According to HISS+SOC, InZnAgSe₃ [Cm] (on the lattice of AgCdInSe3) has a computed band gap of 1.14 eV.
According to GW (G0W0 from HSE06), Ag₂PdF₆ [P-31m] has a computed band gap of 2.94 eV.
At the GGA-PBEsol level, Zn2SnGeBi4 [I-4] shows a computed band gap of 0.00 eV.
At the r2SCAN+SOC level, Ba2Cd2Au4ZnCu [C222] shows a computed band gap of 0.00 eV.